crystal; system; theory; remark; ionic polarization calculated from formal charges [μC cm⁻²]
(110) SrTiO₃/CaTiO₃ perovskite SL; 3 and 1 cation planes in turn, stress-free, space group Pnc2, pseudocubic axes a ≤ b; r2SCAN+rVV10; "not checked against measurements; the cell is polar, so this may be a frozen ferroelectric's response; omits the quantum motion that keeps real SrTiO3 non-polar"; 15.9
perovskite CaTiO3 with 2 Er for Ti and 1 O vacancy in 8 formula units; lowest arrangement found, stress-free, space group P1, pseudocubic axes a ≤ b ≤ c; DFT (LDA); "not checked against measurements; the cell is polar, so this may be a frozen ferroelectric's response; includes local shifts around the defects"; 19.2
perovskite BaTiO₃ with 1 K for Ba and 1 Ta for Ti per 8 formula units; single SQS realization, lattice and atoms fully relaxed at zero pressure, Cm, axes a_pc ≤ b_pc ≤ c_pc; DFT (LDA); "not checked against measurements; the cell is polar, so this may be a frozen ferroelectric's response; includes local shifts around the defects"; 16.5
(001) SrTiO₃/SrHfO₃ perovskite SL; 2:2 layering, zero stress, Pmc21, pc axes labelled a ≤ b; DFT (LDA); "not checked against measurements; the cell is polar, so this may be a frozen ferroelectric's response; omits the quantum motion that keeps real SrTiO3 non-polar"; 11.7